Relaxed structures from a DFT study of Nb on Si's site at the Si core of the Frank partial of vacancy type in SiC (P63mc)

They can include metastable forms and reference structures, such as a clean host or a free molecule. Learned potentials proposed many of the starting structures, and made any amorphous part.

The defect in the dipole's cell (C360NbSi359, net moment 1 μB), relaxed in r2SCAN:
720
Lattice="15.9459 -19.0004 0.0069 16.0182 19.0004 0.1043 0 0 12.3107" pbc="T T T"
C 14.186 -6.488 0.048
Si 15.969 -5.93 0.063
C 16.024 -4.06 0.098
C 21.244 -4.007 0.086
C 10.707 -3.706 0.065
Si 17.787 -3.437 0.1
Si 12.545 -3.334 0.099
C 17.868 -1.566 0.135
Si 16.129 -0.934 0.149
Si 21.35 -0.91 0.132
C 8.988 2.869 0.118
C 19.492 3.418 0.139
Si 21.253 3.978 0.129
Si 16.034 4.056 0.142
C 10.688 5.612 0.116
Si 7.117 5.75 0.067
C 21.278 5.844 0.1
C 16.012 5.93 0.117
Si 12.462 6.375 0.115
Si 17.775 6.568 0.108
C 7.124 7.667 0.065
C 12.472 8.255 0.095
C 17.772 8.462 0.088
Si 10.667 8.679 0.084
Si 15.998 9.078 0.088
C 10.676 10.565 0.065
C 12.688 -1.509 0.179
Si 10.978 -0.867 0.23
C 16.118 0.93 0.176
C 21.258 0.912 0.24
Si 19.533 1.546 0.186
Si 14.386 1.551 0.197
C 14.292 3.411 0.155
Si 10.733 3.749 0.151
C 11.04 0.922 0.288
Si 9.221 1.026 0.395
Si 6.356 0.23 1.223
C 4.495 -0.356 1.348
C 7.998 -3.317 1.407
C 2.633 -2.901 1.449
Si 4.46 -2.306 1.421
Si 0.794 0.324 1.434
C 25.279 0.457 1.428
C 16.786 -16.753 1.475
C 18.618 -14.201 1.522
C 13.235 -14.038 1.507
Si 15.03 -13.49 1.517
Si 20.403 -13.521 1.548
C 15.041 -11.571 1.544
C 9.731 -11.1 1.522
Si 13.283 -10.824 1.539
C 7.945 -8.388 1.503
Si 11.509 -8.147 1.54
C 6.166 -5.675 1.478
Si 7.97 -5.224 1.463
Si 27.193 0.528 1.52
C 6.35 2.288 1.48
Si 2.665 2.876 1.472
C 20.397 -11.59 1.574
Si 18.601 -11 1.562
C 18.589 -9.098 1.58
C 13.262 -8.93 1.555
C 23.908 -8.674 1.601
Si 16.817 -8.458 1.576
Si 22.048 -8.341 1.594
C 16.828 -6.57 1.601
C 21.902 -6.503 1.609
C 11.514 -6.264 1.556
Si 18.587 -5.939 1.61
Nb 23.842 -5.859 1.602
Si 13.332 -5.831 1.589
C 18.639 -4.069 1.635
C 13.393 -3.982 1.633
C 23.866 -3.866 1.602
Si 15.177 -3.417 1.642
Si 20.386 -3.405 1.634
Si 9.816 -3.009 1.607
Si 25.53 -2.942 1.598
C 29.12 -2.929 1.578
Si 24.22 -1.085 1.562
C 30.903 -0.305 1.553
C 27.372 2.518 1.577
Si 29.189 3.024 1.586
Si 8.037 3.309 1.631
Si 23.881 3.79 1.586
C 8.028 5.225 1.617
C 23.935 5.642 1.598
C 18.643 5.929 1.65
Si 25.755 5.998 1.61
Si 9.772 6.104 1.644
Si 20.42 6.501 1.638
C 9.787 8.001 1.627
Si 7.974 8.393 1.605
C 15.127 8.424 1.632
C 20.42 8.387 1.62
Si 23.995 8.719 1.612
Si 13.336 8.943 1.63
Si 18.66 9.074 1.623
C 13.325 10.844 1.609
C 18.646 10.975 1.607
Si 11.523 11.305 1.604
Si 22.204 11.413 1.603
Si 16.865 11.633 1.605
C 11.508 13.224 1.593
C 16.849 13.556 1.587
Si 13.239 14.098 1.587
Si 18.645 14.174 1.579
Si 14.983 16.76 1.564
C 15.273 -1.553 1.686
C 20.486 -1.551 1.666
Si 13.547 -0.913 1.715
Si 18.727 -0.936 1.677
C 13.563 0.929 1.746
C 18.685 0.925 1.719
Si 16.954 1.561 1.712
C 11.678 3.325 1.701
C 16.894 3.438 1.684
C 22.095 3.351 1.671
Si 13.411 3.99 1.69
Si 18.644 4.051 1.675
C 13.373 5.843 1.658
Si 15.13 6.536 1.652
C 9.948 -1.177 1.798
Si 11.826 1.509 1.801
Si 22.179 1.495 1.809
C 8.762 -0.067 2.044
C 7.282 -0.558 2.61
Si 7.181 -2.51 2.901
Si 3.569 0.305 2.921
Si 24.471 1.266 2.927
C 14.046 -16.692 3.016
Si 15.875 -16.099 3.02
Si 8.846 -7.851 3.042
C 8.831 -5.95 3.02
Si 5.316 -4.948 3.009
C 5.348 -3.003 2.97
C 1.724 -0.324 2.961
C 3.589 2.238 3.002
Si 5.405 2.908 3.028
C 15.915 -14.173 3.051
Si 17.711 -13.559 3.065
Si 12.382 -13.3 3.051
C 17.714 -11.638 3.095
C 12.384 -11.384 3.073
Si 15.937 -10.971 3.089
Si 21.253 -10.897 3.127
Si 10.636 -10.571 3.064
C 15.929 -9.075 3.109
C 21.233 -9.012 3.142
C 10.598 -8.678 3.072
Si 14.17 -8.366 3.101
Si 19.45 -8.44 3.132
C 14.186 -6.488 3.126
Si 15.969 -5.93 3.144
Si 10.657 -5.571 3.095
C 10.706 -3.706 3.142
C 26.504 -3.323 3.14
Si 28.178 -2.314 3.117
C 23.154 -1.432 3.124
C 28.078 -0.27 3.075
Si 29.969 0.357 3.092
C 24.704 3.093 3.108
Si 26.544 3.32 3.124
C 5.383 4.875 3.08
C 26.604 5.246 3.145
Si 7.116 5.75 3.142
Si 23.078 6.323 3.145
C 7.124 7.667 3.141
C 23.078 8.201 3.149
C 10.676 10.565 3.146
C 21.306 10.845 3.144
C 15.98 10.982 3.148
Si 14.185 11.555 3.146
Si 19.543 11.585 3.142
C 14.159 13.497 3.13
C 19.532 13.506 3.122
Si 15.941 14.19 3.123
C 15.911 16.118 3.105
Si 17.735 16.752 3.09
Si 24.82 -8.058 3.186
C 19.434 -6.553 3.165
Si 21.169 -5.867 3.183
Si 26.582 -5.235 3.162
C 16.024 -4.06 3.176
C 21.243 -4.008 3.169
Si 17.787 -3.437 3.18
Si 12.545 -3.334 3.176
Si 22.981 -3.322 3.161
C 17.868 -1.566 3.213
Si 16.129 -0.934 3.226
Si 21.35 -0.91 3.209
C 8.988 2.869 3.195
C 14.293 3.411 3.233
C 19.492 3.418 3.216
Si 10.733 3.749 3.227
Si 21.253 3.978 3.207
Si 16.034 4.056 3.22
C 10.688 5.612 3.189
C 21.278 5.844 3.178
C 16.012 5.93 3.194
Si 12.461 6.375 3.192
Si 17.775 6.568 3.186
C 12.472 8.255 3.172
C 17.772 8.462 3.166
Si 10.667 8.679 3.166
Si 21.324 8.952 3.156
Si 15.998 9.078 3.167
C 24.902 -6.171 3.275
C 12.688 -1.509 3.256
Si 10.978 -0.867 3.308
C 16.118 0.93 3.253
C 21.259 0.912 3.318
Si 19.533 1.546 3.264
Si 14.386 1.551 3.274
C 11.04 0.922 3.365
Si 9.221 1.026 3.473
Si 6.356 0.23 4.301
C 4.495 -0.356 4.426
Si 7.97 -5.224 4.541
C 7.998 -3.317 4.484
C 2.633 -2.901 4.527
Si 4.46 -2.306 4.498
Si 0.794 0.324 4.512
C 25.279 0.458 4.505
C 16.786 -16.753 4.553
C 18.618 -14.202 4.6
C 13.235 -14.038 4.585
Si 15.03 -13.49 4.595
Si 20.403 -13.523 4.628
C 15.04 -11.571 4.622
C 9.731 -11.1 4.599
Si 18.6 -11.001 4.642
Si 13.283 -10.824 4.616
C 13.261 -8.931 4.633
C 7.945 -8.388 4.581
Si 11.509 -8.147 4.617
C 11.514 -6.264 4.634
C 6.166 -5.675 4.555
Si 24.223 -1.085 4.641
C 30.903 -0.305 4.631
Si 27.192 0.528 4.599
C 6.35 2.287 4.557
Si 2.665 2.876 4.55
Si 14.983 16.759 4.643
C 20.396 -11.594 4.656
C 18.587 -9.102 4.663
C 23.921 -8.749 4.689
Si 16.817 -8.459 4.657
Si 22.109 -8.312 4.677
C 16.823 -6.57 4.685
C 22.114 -6.443 4.686
Si 18.579 -5.936 4.701
Si 13.331 -5.831 4.668
Si 23.862 -5.703 4.737
C 18.637 -4.065 4.715
C 13.393 -3.982 4.711
C 23.843 -3.892 4.689
Si 15.176 -3.416 4.721
Si 20.385 -3.4 4.718
Si 9.816 -3.009 4.685
Si 25.495 -2.961 4.682
C 29.121 -2.93 4.658
C 20.485 -1.547 4.744
C 27.372 2.519 4.655
Si 29.188 3.024 4.664
Si 8.037 3.309 4.708
C 22.095 3.352 4.748
Si 23.881 3.79 4.664
C 8.028 5.224 4.694
C 23.935 5.642 4.675
C 13.373 5.843 4.736
C 18.643 5.929 4.727
Si 25.755 5.999 4.687
Si 9.778 6.099 4.723
Si 15.13 6.536 4.73
Si 20.42 6.502 4.715
C 9.798 7.985 4.705
Si 7.981 8.369 4.688
C 15.127 8.423 4.709
C 20.42 8.387 4.698
Si 23.995 8.72 4.689
Si 13.336 8.942 4.708
Si 18.66 9.074 4.701
C 13.328 10.843 4.688
C 18.646 10.974 4.684
Si 11.526 11.307 4.688
Si 22.204 11.413 4.681
Si 16.866 11.633 4.683
C 11.53 13.224 4.687
C 16.849 13.556 4.665
Si 13.244 14.098 4.674
Si 18.646 14.173 4.657
C 15.273 -1.553 4.764
Si 13.547 -0.913 4.793
Si 18.726 -0.934 4.754
C 13.563 0.929 4.824
C 18.684 0.927 4.797
Si 16.953 1.562 4.789
C 11.677 3.325 4.777
C 16.894 3.439 4.761
Si 13.411 3.991 4.767
Si 18.644 4.052 4.753
C 9.948 -1.177 4.876
Si 11.825 1.509 4.878
Si 22.179 1.497 4.888
C 8.762 -0.067 5.121
C 7.282 -0.558 5.688
C 5.348 -3.003 6.047
Si 7.181 -2.51 5.978
C 1.724 -0.324 6.039
Si 3.569 0.305 5.999
Si 24.47 1.267 6.004
C 14.045 -16.693 6.093
Si 15.874 -16.1 6.098
C 15.914 -14.174 6.129
Si 17.71 -13.559 6.143
Si 12.382 -13.3 6.128
Si 10.635 -10.571 6.141
C 10.598 -8.678 6.15
Si 8.845 -7.851 6.12
C 8.83 -5.949 6.097
Si 5.316 -4.948 6.087
C 3.589 2.237 6.08
Si 5.405 2.906 6.106
C 17.713 -11.64 6.173
C 12.383 -11.384 6.151
Si 15.937 -10.972 6.167
Si 21.26 -10.889 6.201
C 15.928 -9.076 6.188
C 21.247 -8.999 6.208
Si 14.17 -8.367 6.18
Si 19.464 -8.437 6.204
Si 24.802 -8.039 6.231
C 14.185 -6.488 6.206
C 19.472 -6.549 6.225
C 24.807 -6.169 6.244
Si 15.966 -5.929 6.224
Si 21.224 -5.864 6.233
Si 10.656 -5.571 6.172
Si 26.534 -5.254 6.223
C 21.248 -4.002 6.245
C 10.706 -3.706 6.22
Si 22.984 -3.304 6.225
C 26.495 -3.331 6.214
Si 28.167 -2.322 6.193
C 23.15 -1.419 6.202
C 28.075 -0.271 6.152
Si 29.966 0.355 6.17
C 24.704 3.094 6.186
Si 26.544 3.32 6.201
C 5.384 4.871 6.158
C 26.604 5.246 6.223
Si 7.116 5.745 6.221
Si 23.078 6.323 6.223
C 7.124 7.654 6.221
C 23.079 8.201 6.227
C 17.772 8.462 6.243
Si 10.664 8.684 6.242
Si 21.325 8.952 6.233
Si 15.998 9.077 6.244
C 10.667 10.569 6.222
C 21.307 10.845 6.222
C 15.981 10.981 6.226
Si 14.186 11.555 6.224
Si 19.544 11.584 6.219
C 14.165 13.496 6.211
C 19.533 13.506 6.199
Si 15.943 14.19 6.203
C 15.912 16.118 6.183
Si 17.735 16.752 6.168
C 16.023 -4.059 6.255
Si 17.785 -3.434 6.259
Si 12.544 -3.334 6.254
C 17.867 -1.564 6.291
C 12.688 -1.509 6.334
Si 16.128 -0.933 6.304
Si 21.35 -0.905 6.288
C 16.118 0.931 6.331
Si 19.532 1.548 6.341
C 8.988 2.868 6.272
C 14.292 3.412 6.31
C 19.491 3.42 6.294
Si 10.733 3.747 6.305
Si 21.253 3.979 6.284
Si 16.033 4.056 6.298
C 10.689 5.608 6.269
C 21.278 5.845 6.255
C 16.012 5.93 6.272
Si 12.461 6.376 6.271
Si 17.775 6.568 6.264
C 12.47 8.256 6.25
Si 10.978 -0.867 6.385
C 11.04 0.922 6.443
C 21.257 0.917 6.396
Si 14.385 1.551 6.352
Si 9.221 1.026 6.55
Si 6.356 0.23 7.378
C 4.495 -0.357 7.503
C 16.786 -16.753 7.631
C 6.166 -5.675 7.633
Si 7.97 -5.224 7.619
C 7.998 -3.316 7.562
C 2.634 -2.901 7.604
Si 4.461 -2.306 7.576
Si 0.793 0.323 7.589
C 25.278 0.461 7.583
C 6.35 2.286 7.635
Si 2.665 2.876 7.628
C 18.618 -14.202 7.677
C 13.235 -14.039 7.663
Si 15.03 -13.491 7.673
Si 20.404 -13.521 7.704
C 15.039 -11.572 7.7
C 20.398 -11.59 7.729
C 9.731 -11.1 7.677
Si 18.602 -11 7.717
Si 13.282 -10.824 7.694
C 18.592 -9.099 7.735
C 13.26 -8.931 7.711
Si 16.821 -8.458 7.731
C 7.945 -8.388 7.658
Si 11.508 -8.147 7.695
C 11.512 -6.264 7.711
Si 13.329 -5.831 7.745
C 29.117 -2.932 7.733
Si 24.223 -1.082 7.717
C 30.902 -0.306 7.708
Si 27.191 0.528 7.676
C 27.372 2.519 7.732
Si 29.188 3.024 7.741
Si 23.881 3.79 7.742
C 11.508 13.219 7.748
C 16.853 13.555 7.742
Si 13.232 14.095 7.742
Si 18.648 14.173 7.734
Si 14.98 16.758 7.719
C 23.922 -8.749 7.757
Si 22.114 -8.307 7.75
C 16.835 -6.569 7.756
C 22.114 -6.439 7.764
Si 18.599 -5.936 7.765
Si 23.86 -5.701 7.758
C 18.639 -4.065 7.79
C 13.392 -3.981 7.789
C 23.84 -3.886 7.757
Si 15.175 -3.415 7.798
Si 20.388 -3.401 7.79
Si 9.815 -3.009 7.762
Si 25.492 -2.961 7.753
C 15.273 -1.552 7.842
C 20.485 -1.546 7.822
Si 18.727 -0.933 7.832
Si 8.037 3.308 7.786
C 16.894 3.439 7.839
C 22.095 3.353 7.826
Si 13.41 3.991 7.845
Si 18.644 4.052 7.83
C 8.029 5.221 7.772
C 23.935 5.642 7.753
C 13.373 5.843 7.813
C 18.642 5.93 7.805
Si 25.755 5.999 7.765
Si 9.778 6.098 7.8
Si 15.129 6.536 7.808
Si 20.42 6.502 7.793
C 9.798 7.985 7.783
Si 7.982 8.372 7.761
C 15.126 8.423 7.787
C 20.421 8.387 7.776
Si 23.995 8.72 7.767
Si 13.335 8.943 7.785
Si 18.661 9.074 7.778
C 13.325 10.844 7.765
C 18.647 10.974 7.762
Si 11.52 11.305 7.759
Si 22.204 11.413 7.758
Si 16.867 11.633 7.76
Si 13.546 -0.913 7.871
C 13.563 0.929 7.901
C 18.683 0.928 7.874
Si 16.953 1.562 7.867
C 11.678 3.325 7.856
C 9.948 -1.176 7.954
Si 11.825 1.509 7.956
Si 22.177 1.498 7.966
C 8.762 -0.066 8.199
C 7.282 -0.558 8.766
C 5.348 -3.003 9.125
Si 7.181 -2.51 9.056
C 1.724 -0.324 9.117
Si 3.569 0.305 9.076
Si 24.469 1.267 9.082
C 14.045 -16.693 9.171
Si 15.874 -16.1 9.176
C 15.914 -14.174 9.207
Si 17.71 -13.559 9.219
Si 12.382 -13.3 9.206
C 17.713 -11.64 9.248
C 12.383 -11.384 9.229
Si 15.937 -10.972 9.243
Si 10.635 -10.571 9.219
C 10.598 -8.678 9.228
Si 8.845 -7.851 9.197
C 8.83 -5.949 9.175
Si 5.316 -4.948 9.165
C 28.075 -0.271 9.229
Si 29.966 0.355 9.247
C 3.589 2.237 9.158
Si 5.405 2.906 9.183
C 5.384 4.871 9.235
Si 17.735 16.752 9.245
Si 21.26 -10.889 9.275
C 15.928 -9.076 9.262
C 21.247 -8.999 9.283
Si 14.17 -8.367 9.255
Si 19.464 -8.437 9.279
Si 24.802 -8.038 9.286
C 14.185 -6.488 9.279
C 19.472 -6.549 9.3
C 24.807 -6.169 9.27
Si 15.966 -5.928 9.294
Si 21.224 -5.864 9.299
Si 10.656 -5.571 9.25
Si 26.534 -5.254 9.287
C 16.023 -4.059 9.33
C 21.248 -4.002 9.321
C 10.706 -3.706 9.298
Si 17.786 -3.434 9.332
Si 12.544 -3.334 9.332
Si 22.984 -3.304 9.29
C 26.495 -3.33 9.288
Si 28.167 -2.322 9.268
C 23.15 -1.418 9.28
C 24.704 3.094 9.264
Si 26.544 3.32 9.279
C 26.604 5.246 9.301
C 10.689 5.608 9.347
Si 7.116 5.745 9.298
C 21.278 5.845 9.334
C 16.012 5.93 9.35
Si 23.078 6.323 9.3
Si 12.461 6.376 9.348
Si 17.775 6.568 9.341
C 7.124 7.654 9.296
C 23.079 8.201 9.305
C 12.47 8.256 9.328
C 17.772 8.462 9.321
Si 10.664 8.684 9.318
Si 21.325 8.952 9.311
Si 15.998 9.077 9.321
C 10.667 10.569 9.3
C 21.307 10.845 9.3
C 15.981 10.981 9.303
Si 14.186 11.555 9.298
Si 19.544 11.584 9.297
C 14.165 13.496 9.279
C 19.533 13.506 9.278
Si 15.943 14.19 9.276
C 15.912 16.118 9.259
C 17.868 -1.564 9.367
C 12.688 -1.509 9.412
Si 16.128 -0.933 9.381
Si 21.35 -0.905 9.364
C 16.118 0.931 9.409
Si 19.531 1.548 9.419
Si 14.385 1.552 9.429
C 8.988 2.868 9.351
C 14.292 3.412 9.388
C 19.491 3.42 9.372
Si 10.733 3.747 9.383
Si 21.253 3.979 9.362
Si 16.033 4.056 9.375
Si 10.978 -0.867 9.463
C 11.04 0.922 9.521
C 21.255 0.917 9.473
Si 9.221 1.026 9.628
Si 6.356 0.23 10.456
C 7.998 -3.317 10.64
C 4.495 -0.356 10.581
C 16.786 -16.753 10.708
C 13.235 -14.038 10.74
Si 15.03 -13.49 10.75
C 7.945 -8.388 10.736
C 6.166 -5.675 10.711
Si 7.97 -5.224 10.696
C 2.633 -2.901 10.682
Si 4.46 -2.306 10.653
Si 0.794 0.324 10.667
C 25.279 0.459 10.661
C 6.35 2.288 10.713
Si 2.665 2.876 10.705
C 18.618 -14.202 10.755
Si 20.403 -13.522 10.779
C 15.04 -11.571 10.777
C 20.396 -11.593 10.803
C 9.731 -11.1 10.755
Si 18.6 -11.001 10.792
Si 13.283 -10.824 10.771
C 18.587 -9.101 10.808
C 13.261 -8.93 10.788
C 23.921 -8.749 10.824
Si 16.817 -8.459 10.806
Si 22.11 -8.312 10.823
Si 11.509 -8.147 10.773
C 16.823 -6.569 10.827
C 22.115 -6.442 10.842
C 11.514 -6.264 10.789
Si 18.58 -5.935 10.829
Si 13.331 -5.831 10.822
Si 23.864 -5.702 10.779
C 23.844 -3.891 10.826
Si 9.816 -3.009 10.84
Si 25.496 -2.961 10.824
C 29.121 -2.93 10.808
Si 24.223 -1.084 10.793
C 30.903 -0.305 10.786
Si 27.192 0.529 10.752
C 27.372 2.519 10.81
Si 29.188 3.024 10.818
Si 23.881 3.79 10.82
C 23.935 5.642 10.831
Si 25.755 5.999 10.843
Si 7.982 8.369 10.833
Si 23.995 8.719 10.845
C 13.328 10.842 10.841
C 18.646 10.975 10.84
Si 11.526 11.307 10.83
Si 22.204 11.413 10.836
Si 16.866 11.633 10.838
C 11.531 13.224 10.809
C 16.849 13.556 10.82
Si 13.244 14.098 10.811
Si 18.646 14.173 10.812
Si 14.983 16.759 10.796
C 18.637 -4.065 10.865
C 13.393 -3.982 10.866
Si 15.176 -3.416 10.875
Si 20.386 -3.4 10.862
C 15.273 -1.553 10.919
C 20.485 -1.546 10.899
Si 13.547 -0.913 10.948
Si 18.726 -0.934 10.909
Si 16.953 1.562 10.945
Si 8.037 3.309 10.865
C 11.677 3.326 10.935
C 16.894 3.439 10.917
C 22.095 3.352 10.904
Si 13.411 3.991 10.923
Si 18.644 4.052 10.908
C 8.029 5.224 10.851
C 13.373 5.843 10.891
C 18.643 5.93 10.883
Si 9.778 6.099 10.877
Si 15.13 6.536 10.885
Si 20.42 6.502 10.871
C 9.798 7.985 10.86
C 15.127 8.423 10.865
C 20.42 8.387 10.853
Si 13.336 8.942 10.861
Si 18.66 9.074 10.856
C 9.948 -1.177 11.031
C 13.563 0.929 10.979
C 18.684 0.927 10.952
Si 11.825 1.51 11.035
Si 22.177 1.496 11.041
C 8.762 -0.066 11.277
C 7.282 -0.558 11.844
Si 7.181 -2.51 12.134
C 14.046 -16.692 12.248
C 24.904 -6.172 12.238
Si 5.316 -4.948 12.242
C 5.348 -3.003 12.203
C 1.724 -0.324 12.194
Si 3.569 0.306 12.154
Si 24.471 1.266 12.16
C 3.589 2.238 12.235
Si 15.875 -16.099 12.253
C 15.915 -14.173 12.284
Si 17.711 -13.559 12.297
Si 12.382 -13.299 12.284
C 17.714 -11.638 12.326
C 12.384 -11.384 12.306
Si 15.937 -10.971 12.321
Si 21.253 -10.896 12.348
Si 10.636 -10.571 12.297
C 15.929 -9.075 12.34
C 21.233 -9.011 12.349
C 10.598 -8.678 12.305
Si 14.17 -8.366 12.333
Si 24.821 -8.058 12.33
Si 8.846 -7.851 12.275
C 8.831 -5.949 12.253
Si 21.17 -5.867 12.35
Si 10.657 -5.571 12.328
Si 26.582 -5.236 12.348
Si 28.178 -2.314 12.343
C 28.078 -0.27 12.306
Si 29.969 0.357 12.325
Si 5.405 2.908 12.26
C 24.705 3.093 12.342
C 5.384 4.875 12.313
C 15.911 16.118 12.337
Si 17.735 16.752 12.323
Si 19.45 -8.44 12.35
C 19.434 -6.553 12.36
Si 22.982 -3.321 12.354
C 26.504 -3.323 12.362
C 23.153 -1.432 12.359
Si 26.544 3.32 12.356
C 26.604 5.246 12.379
Si 23.078 6.322 12.378
C 23.078 8.201 12.383
Si 21.324 8.952 12.389
C 21.306 10.845 12.377
C 15.98 10.982 12.381
Si 14.185 11.555 12.376
Si 19.543 11.585 12.375
C 14.159 13.497 12.36
C 19.532 13.506 12.355
Si 15.941 14.19 12.356
